When hole carriers in monoclinic Ba2SiSe4 (space group P2_1/m) is calculated with HSE06 + SOC, the Seebeck coefficient at 300 K (doping 1e+18 per cm³) is 528 μV/K, the Seebeck coefficient at 300 K (doping 1e+19 per cm³) is 332 μV/K, the Seebeck coefficient at 300 K (doping 1e+20 per cm³) is 159 μV/K and the Seebeck coefficient at 300 K (doping 1e+21 per cm³) is 37 μV/K. We ran HSE on n-type conduction in rhombohedral TlDySe2 (space group R-3m) and found that its Seebeck coefficient at 300 K (doping 1e+18 per cm³) is -609 μV/K, its Seebeck coefficient at 300 K (doping 1e+19 per cm³) is -412 μV/K, its Seebeck coefficient at 300 K (doping 1e+20 per cm³) is -225 μV/K and its Seebeck coefficient at 300 K (doping 1e+21 per cm³) is -84 μV/K. When hole carriers in wurtzite GeSi (space group P6_3mc) is calculated with r2SCAN + SOC (remark: The undoped crystal's own electrons and holes change the coefficient by 10 μV/K or more up to 10¹⁸ per cm³ at 600 K and up to 10¹⁹ at 900 K, and the second set's often at heavier doping and lower temperature too. Those values, of which some even have their sign reversed, hang on the gap, and on giving electrons and holes the same relaxation time. r2SCAN usually makes a gap too narrow. HSE06 gives these bands a gap of 0.91 eV), the Seebeck coefficient at 300 K (doping 1e+18 per cm³) is 343 μV/K, the Seebeck coefficient at 300 K (doping 1e+19 per cm³) is 178 μV/K and the Seebeck coefficient at 300 K (doping 1e+20 per cm³) is 78 μV/K. When hole carriers in tetragonal BeSO4 (space group I-4) is calculated with HSE06 + SOC (remark: The holes are so heavy that they may hop rather than move in bands, which the calculation assumes), the Seebeck coefficient at 300 K (doping 1e+18 per cm³) is 847 μV/K, the Seebeck coefficient at 300 K (doping 1e+19 per cm³) is 649 μV/K, the Seebeck coefficient at 300 K (doping 1e+20 per cm³) is 451 μV/K and the Seebeck coefficient at 300 K (doping 1e+21 per cm³) is 255 μV/K.